Simulation summary

formula; case; method; remark; ⁷¹Ga C_Q [MHz]
a-InGaZnO4 (low density, 5.24 g/cc); "Ga atom (bonded to 4 O; 3.33 Å from the defect) at an O vacancy (charge +2; the missing O was bonded to 2 In and 2 Zn; nearest metals Zn at 2.3 Å, In at 2.5 Å, Zn at 3.1 Å, Ga at 3.3 Å and In at 3.3 Å)"; LAK on r²SCAN geometries; "such values missed their lab check; a learned potential made the glass"; 13.6